crystal; symmetry; theory; remark; E_form [eV atom⁻¹]
Ba2Ni3PdP8 (barium nickel palladium phosphide); P-4m2; HSE06; -; -0.74
Zr2CS MAX phase; -; LDA; doubtful: it includes the strain energy of another functional's geometry; -1.61
Ba2PdPtS12 (barium palladium platinum sulfide); P-1; PBEsol; -; -0.60
PtNi2Te3S3; R3; rev-vdW-DF2; -; -0.33